First-principles data

At the PBEsol+SOC level, a neutral In-site vacancy (VIn) in HfPd6In (P4/mmm, no. 123) (32-atom cell) shows a density of states within about 0.4 eV of the Fermi level of 0.679 states/eV per atom. According to r2SCAN, a (010) thin film of Ta2NbAsP2 (about 15 Å thick ({10-10} on the underlying hexagonal axes), with V for the outermost Ta) (remark: doubtful) has a work function of 4.44 eV.